Computed values

crystal, case, theory, remark, result
amorphous SiO2 film surface with an areal OH density of 4.1/nm², "reaction O-H* + WCl5 → O-WCl4* + HCl at a full inhibitor layer of acetic acid (bound by AcOH + OH* → C2H3O2* + H2O; 3.4 per nm²), less one molecule per cell,, 1.45 nm² surface unit cell", r²SCAN+rVV10, not checked against measurements; an unconfirmed saddle; one patch of a glass that a learned potential made; the slab has a lower form, "transition-state energy (relative to the separated reactants) 0.10 eV; activation barrier (from the adsorbed state) 1.39 eV; shift of the transition-state energy by the inhibitor (inhibited less uninhibited surface, each at its best site) 0.65 eV"
low-density amorphous structure of InGaZnO4 at 5.24 grams per cubic centimetre, "O atom (bonded to 2 Ga and 2 Zn; 3.37 Å from the defect) at interstitial H (charge -1; as a hydroxyl; nearest metals Zn at 2.4 Å, Zn at 2.4 Å, Ga at 2.7 Å, In at 3.0 Å and Zn at 3.4 Å)", r2SCAN, "not checked against measurements; a learned potential made the glass; metals trap two of the electrons, and in HSE06 such forms are almost never as stable as charge +1; includes a lasting rearrangement of the glass; without the cell's charged background, about 0.2 eV higher per unit of positive charge; with the core hole its sign may differ", initial-state O 1s binding-energy shift (relative to its element's mean in the defect-free film) 0.19 eV; initial-state O 1s binding-energy shift (relative to the same atom without the defect) -0.16 eV